{"compound": "(100)-oriented CaMgP surface", "space_group": "I4/mmm", "system": "film thickness 10.2 Å", "method": "r2SCAN+D4", "surface energy per unit area [J m-2]": 1.10}